| Formula | Symmetry | Case | Functional | Remark | Result |
|---|---|---|---|---|---|
| Co₄GaGe₃ | Pmc2₁ | P = 1.5 GPa | DFT-PBE | - | DOS within ~0.4 eV of E_F 0.827 states/eV per atom |
| VSnS₃Se | P2₁/m | under uniaxial strain of +1.5% in the [001] direction | PBE+D3(BJ) | - | DOS within ~0.4 eV of E_F 0.570 states/eV per atom; spin polarisation near the Fermi level 47.46 %; largest local spin magnetic moment μ_spin 0.825 μ_B; strain energy E_s 0.373 meV/atom; uniaxial tensile stress (negative in compression) 0.351 GPa |
| MoReS3Se | P-6m2 | - | LDA (VWN) | - | DOS within ~0.4 eV of E_F 0.383 states/eV per atom |
| Mo3ReS8 | P-6m2 | +1.6% biaxial strain in the (0001) plane | GFN1-xTB (tight binding) | doubtful: it relaxed to a cell whose proportions differ from the given one's by over 8% | DOS within ~0.4 eV of E_F 0.201 states/eV per atom; strain energy E_s 5.396 meV/atom; average in-plane stress (σ_xx + σ_yy)/2 (tensile > 0) 2.940 GPa |
| PbSi₅C₃Ge₃ | Cm | - | DFT-PBEsol | - | DOS within ~0.4 eV of E_F 0.202 states/eV per atom |
| Cd₅ZnO₆ | P6̄m2 | - | optB88-vdW | doubtful | DOS within ~0.4 eV of E_F 0.045 states/eV per atom |
| Ti₂NbVO₈ | Cmm2 | under uniaxial strain of +3.6% in the [010] direction | rev-vdW-DF2 | doubtful: the average over energy may be far from the value at the Fermi level itself, and can even change the other way | DOS within ~0.4 eV of E_F 0.360 states/eV per atom; spin polarisation near the Fermi level 81.81 % |
| NbSSe | P-6m2 | +1.5% biaxial strain in the (0001) plane, other dimensions held | PBE+D3(BJ) | doubtful | DOS within ~0.4 eV of E_F 0.702 states/eV per atom |
| TaWSe2Te2 | P3m1 | - | DFT (LDA) | doubtful | DOS within ~0.4 eV of E_F 0.471 states/eV per atom |
| FeIr | R-3m | +3% biaxial strain in the (0001) plane, other dimensions held | DFT-PBEsol | doubtful: the average over energy may be far from the value at the Fermi level itself, and can even change the other way | DOS within ~0.4 eV of E_F 0.958 states/eV per atom |
| WCu₅ | R3̄c | - | RPBE | - | DOS within ~0.4 eV of E_F 0.693 states/eV per atom |
| ordered PtS₀.₅Se₁.₅ | P3m1 | - | DFT-PBE | - | DOS within ~0.4 eV of E_F 0.223 states/eV per atom |